Calculated properties

crystal; system; theory; remark; result
amorphous In-Ga-Zn oxide (In:Ga:Zn = 10:1:1); "O atom (bonded to 4 In; 1.83 Å from the defect) at interstitial H (charge +1; as a hydroxyl; nearest metals In at 2.6 Å, In at 2.6 Å, In at 3.0 Å, In at 3.1 Å and In at 3.2 Å)"; DFT (r2SCAN); "not checked against measurements; a learned potential made the glass; includes a lasting rearrangement of the glass; without the cell's charged background, about 0.2 eV higher per unit of positive charge; with the core hole its sign may differ"; "ΔEB(O 1s, initial state) with respect to the pristine-film O average 0.04 eV; initial-state oxygen 1s core-electron binding energy minus that of the same atom without the defect -0.10 eV"
the aqueous cleavage of the Si-O bond of SiF3-OAs(OH)2 (a cluster model of arsenic-doped oxide) by water; 3 further explicit waters, in pure water, associative path; LC-ωPBE-D3(BJ)/SMD//B3LYP-D4; "this method missed its lab check; the change with temperature is unreliable"; "log10 of the Eyring rate constant per bond (s⁻¹) in pure water at 80 °C 7.3; log10 of the Eyring rate constant per bond (s⁻¹) in pure water at 160 °C 6.8"